Computed values

| Formula | System | Theory | Remark | Electronic energy of the product complex relative to the separated reactants [kJ/mol] |
|---|---|---|---|---|
| reaction of the F⁻ anion with Si(CH$_{3}$)(OH)$_{2}$–NHSiH$_{3}$ (model compound for SiCN) that cleaves the Si–N linkage in water | with 3 extra explicit water molecules and 1 M etchant, via an associative route | ωB97M-V/SMD//B3LYP-D4 | this method missed its lab check | -63.5 |
| aqueous Zr-O scission with HF$_{2}$⁻ as the etching species (Zr(OH)$_{2}$F-OZr(OH)$_{3}$ cluster for ZrO$_{2}$) | with 3 extra explicit water molecules and 1 M etchant, route where the new group first attaches to the metal | ωB97M-V/SMD//B3LYP-D4 | this method missed its lab check; includes the metal's uptake of water; the metal may hold too few waters; forms with a further bridge, which can be much lower, were left out | -217.3 |
| reaction of the F⁻ anion with SiF$_{3}$–SnH$_{3}$ (model compound for SiGeSn) that cleaves the Si–Sn linkage in water | with 3 extra explicit water molecules and 1 M etchant, via an associative route | ωB97M-V/SMD//B3LYP-D4 | this method missed its lab check | -176.9 |
| aqueous cleavage of the Si-F bond of Si(OSiH3)(OH)2-F (a cluster model of fluorinated SiO2) by acid hydrolysis with H3O⁺ | with 3 extra explicit water molecules and 1 M etchant, via an associative route | ωB97M-V/SMD//B3LYP-D4 | this method missed its lab check; probably too high, as the hydronium must stay beside the bond | 1.8 |
| reaction of HF$_{2}$⁻ with Si(OSiH$_{3}$)$_{2}$(GeH$_{3}$)-GeH$_{3}$ in water, breaking the Si–Ge bond (cluster model of native-oxide-covered SiGe) | with 3 extra explicit water molecules and 1 M etchant, via an associative route | ωB97M-V/SMD//B3LYP-D4 | this method missed its lab check | -172.8 |
| aqueous cleavage of the Si-Si bond of Si(OSiH3)3-SiH3 (a cluster model of silicon under its native oxide) by HF | with 3 extra explicit water molecules and 1 M etchant, via an associative route | ωB97M-V/SMD//B3LYP-D4 | this method missed its lab check | -152.1 |
| aqueous cleavage of the Si-O bond of Si(OH)3-OB(OH)3⁻ (a cluster model of borosilicate glass) by water (helped by H3PO4) | with 3 extra explicit water molecules and 1 M etchant, via an associative route | ωB97M-V/SMD//B3LYP-D4 | this method missed its lab check | -86.1 |
| H$_{3}$PO$_{4}$-promoted hydrolytic cleavage of the Si–O bond of Si(OSiH$_{3}$)$_{2}$(NH$_{2}$)-OSiH$_{3}$ (a cluster representing silicon oxynitride) in water | with 3 extra explicit water molecules and 1 M etchant, via an associative route | ωB97M-V/SMD//B3LYP-D4 | this method missed its lab check | -58.5 |
| aqueous cleavage of the Ge-O bond of Ge(OH)3-OSiH3 (a cluster model of SiGe's oxide) by acetic acid | with 3 extra explicit water molecules and 1 M etchant, via an associative route | ωB97M-V/SMD//B3LYP-D4 | this method missed its lab check | -29.4 |
| aqueous cleavage of the Si-O bond of Si(CH2SiH3)(OH)2-OSiH3 (a cluster model of a low-k film or a silane's monolayer) by HF2⁻ | with 3 extra explicit water molecules and 1 M etchant, via an associative route | ωB97M-V/SMD//B3LYP-D4 | this method missed its lab check | -53.4 |
| aqueous-phase Si–N bond cleavage by H2O, assisted by H$_{3}$PO$_{4}$, at the Si(OH)$_{2}$-NH linkage of the ring Si(OH)$_{2}$NH(SiH$_{2}$NH)$_{3}$ (cluster model of silicon nitride) | with 3 extra explicit water molecules and 1 M etchant, via an associative route | ωB97M-V/SMD//B3LYP-D4 | this method missed its lab check | -100.1 |
| aqueous oxidation of the Si-As bond of Si(OH)3-AsH2 (a cluster model of arsenic-doped silicon) by H2O2 | reactants plus 3 explicit H2O, etchant conc. 1 M, multistep oxidative route | ωB97M-V/SMD//B3LYP-D4 | this method missed its lab check | -447.6 |
| cleavage of the Si–Si bond in the Si cluster model SiH$_{2}$(OH)-SiH$_{3}$ by aqueous HF$_{2}$⁻ | with 3 extra explicit water molecules and 1 M etchant, via an associative route | ωB97M-V/SMD//B3LYP-D4 | this method missed its lab check | -169.9 |
| the aqueous cleavage of the B-O bond of B(OH)2-OB(OH)2 (a cluster model of B2O3) by H3PO4 | 3 further explicit waters, etchant at 1 mol/L, associative path | ωB97M-V/SMD//B3LYP-D4 | this method missed its lab check | -47.9 |
| aqueous cleavage of the Si-Si bond of Si(BH3⁻)(SiH3)(OH)-SiH3 (a cluster model of silicon with boron) by OH⁻ | with 3 extra explicit water molecules and 1 M etchant, via an associative route | ωB97M-V/SMD//B3LYP-D4 | this method missed its lab check; continuum solvation is poor at so high a charge | -125.5 |
| combined attack of HF and H$_{3}$O⁺ on a Si(CH$_{3}$)(OH)$_{2}$-NHSiH$_{3}$ cluster representing SiCN with Si–N bond rupture in aqueous medium | 3 additional explicit water molecules, 1 M preassociated etchant, associative pathway | ωB97M-V/SMD//B3LYP-D4 | this method missed its lab check | -144.7 |
| the aqueous cleavage of the Si-Si bond of SiH2(OH)-Si(OH)3 (a cluster model of silicon) by water | 3 further explicit waters, in pure water, associative path | ωB97M-V/SMD//B3LYP-D4 | this method missed its lab check | -172.3 |
| the aqueous cleavage of the B-O bond of B(OH)2-OSi(OH)3 (a cluster model of borosilicate glass) by water (helped by ethylenediamine) | 3 further explicit waters, etchant at 1 mol/L, associative path | ωB97M-V/SMD//B3LYP-D4 | this method missed its lab check | -83.1 |
| cleavage of the Si–N bond of the silicon nitride cluster model Si(OH)$_{3}$-NHSiF$_{3}$ by HF in aqueous solution | with 3 extra explicit water molecules and 1 M etchant, via an associative route | ωB97M-V/SMD//B3LYP-D4 | this method missed its lab check | -86.8 |
| Si–O cleavage reaction Si(CH$_{3}$)(OH)$_{2}$–OSiH$_{3}$ + HF + HCl in water (cluster model of low-k OSG) | 3 additional explicit water molecules, 1 M preassociated etchant, associative pathway | ωB97M-V/SMD//B3LYP-D4 | this method missed its lab check | -66.7 |
| the aqueous cleavage of the Ga-As bond of Ga(OH)2(H2O)-AsH2 (a cluster model of GaAs) by HBr | 3 further explicit waters, etchant at 1 mol/L, its parts already together, a path on which the metal first binds the new group | ωB97M-V/SMD//B3LYP-D4 | this method missed its lab check; includes the metal's uptake of water; the metal may hold too few waters | -79.8 |
| aqueous cleavage of the In-O bond of In(OH)2(H2O)-OSn(OH)3 (a cluster model of an oxide of In, Ga, Zn or Sn, such as IGZO or ITO) by HF2⁻ | with 3 extra explicit water molecules and 1 M etchant, route where the new group first attaches to the metal | ωB97M-V/SMD//B3LYP-D4 | this method missed its lab check; includes the metal's uptake of water; the metal may hold too few waters; forms with a further bridge, which can be much lower, were left out | -169.8 |
| cleavage of the Ge–Ge bond in GeH(OH)$_{2}$-GeH$_{3}$ (Ge cluster model) by HF in aqueous solution | with 3 extra explicit water molecules and 1 M etchant, via an associative route | ωB97M-V/SMD//B3LYP-D4 | this method missed its lab check | -46.0 |
| the aqueous oxidation of the Si-Si bond of SiF3-SiH3 (a cluster model of silicon) by H2O2 | 3 further explicit waters, etchant at 1 mol/L, multistep oxidation | ωB97M-V/SMD//B3LYP-D4 | this method missed its lab check | -590.6 |